Simulation summary

At the DFT (r2SCAN) level, F substituting for O (4-fold site) in Zr3SiO8 [I-42m] (1 in 32) shows a substitution energy of 1.82 eV.